Computed values

[r2SCAN+D3] α-ZrNI: density = 5.29 g/cm³, energy above competing phases = -126 meV/atom [observed: density = 5.31 g/cm³ (FeOCl type, X-ray density, X-ray powder diffraction)]
[r2SCAN+rVV10] tetragonal Cl6 Cu1 Na1 Rb2 (#139), ISPIN = 1: density = 3.04 g/cm³, cohesive energy = 3.07 eV/atom
[r2SCAN+U] Ba3MnNb2O9 (P-3m1): density = 6.27 g/cm³, energy above competing phases = -59 meV/atom [observed: density = 6.337 g/cm³ (perovskite, theoretical density from lattice constants)]
[DFT-r2SCAN] GdFeO3-type LaTiO3: density = 6.27 g/cm³, energy above competing phases = -18 meV/atom, cohesive energy = 6.95 eV/atom, states at Fermi level = 0.10 per eV per atom
[DFT-r2SCAN] tetragonal C1 Fe3 Ti3 (#123): density = 6.14 g/cm³, energy above competing phases = 161 meV/atom, cohesive energy = 5.40 eV/atom, states at Fermi level = 0.46 per eV per atom
[DFT-r2SCAN] Cu2ScAlS4 (I-4): density = 3.47 g/cm³, energy above competing phases = 81 meV/atom, cohesive energy = 4.55 eV/atom
[DFT-r2SCAN] orthorhombic Cl4 Co1 Cs5 F4 (#65): density = 3.78 g/cm³, energy above competing phases = 29 meV/atom, cohesive energy = 3.55 eV/atom
[DFT-r2SCAN] orthorhombic Ca1 Li1 P1 (#62): density = 2.27 g/cm³, energy above competing phases = -80 meV/atom, cohesive energy = 3.55 eV/atom